Calculations on H replacing N in c-BN (neutral charge state, relaxed off-site H configuration) with PBEsol (remark: from a small supercell, whose images affect the defect strongly; rough, as a distortion around the defect is nearly unstable) yield a longitudinal spring constant between hydrogen and its nearest boron atom among the neighbors of its relaxed and initial positions of 27.8 eV/Å² and a longitudinal spring constant between hydrogen and its 2nd through 4th nearest boron atoms among the neighbors of its relaxed and initial positions of 0.9 eV/Å².